We ran r2SCAN+rVV10 on a 4-atom Cu cluster on Si(111), with one CH3 on each top Si atom (lowest form found, unreacted with the surface) (remark: this method missed its lab check) and found that its E_form per atom (vs. bulk metal) is 2.19 eV, its E_b = (E_slab + n E_atom − E_cluster/slab)/n is 1.95 eV and its fragmentation energy into adsorbed clusters of 2 and 2 atoms is 1.72 eV.
We ran binary-encounter-Bethe (BEB) theory on Hartree-Fock orbitals with an ωB97M-V threshold on gaseous ZrCl2(OMe) (name: dichloro(methoxo)zirconium) (remark: not checked against measurements; Hartree-Fock's electronic state may differ from DFT's) and found that its Maxwellian-averaged ionization rate coefficient at an electron temperature of 2 eV is 5.1e-16 m³/s, its Maxwellian-averaged ionization rate coefficient at an electron temperature of 3 eV is 3.4e-15 m³/s, its Maxwellian-averaged ionization rate coefficient at an electron temperature of 5 eV is 2e-14 m³/s and its Maxwellian-averaged ionization rate coefficient at an electron temperature of 10 eV is 1e-13 m³/s.